Calculated properties

compound, space group, case, method, remark, volume [Å³ per atom]
trigonal Ga2 Pt2 Sr1 Y1, "P-3m1, No. 164", -, MACE-MPA-0 (machine-learned potential), -, 23
monoclinic Ca2 Mo1 O5, "C2, No. 5", under an applied pressure of 9 GPa, HSEsol, -, 13
tetragonal ordered Hf0.5Zr0.5Ag5, "I4/mmm, No. 139", -, r²SCAN+rVV10, -, 18
Mg5Zn, P-6m2, -, DFT (PBEsol), -, 21
tetragonal Cr2 Pt3, "I4/mmm, No. 139", -, HSE06 hybrid DFT, doubtful: it relaxed to a cell whose proportions differ from the given one's by over 8%, 15
CdAl2O4, Pnma, -, r²SCAN+D3(BJ), -, 9
orthorhombic ordered ZrTa0.5Nb0.5Ge, "Immm, No. 71", -, HISS, -, 18
monoclinic titanium(IV) nitride, "C2/m, No. 12", -, DFT (PBEsol), -, 10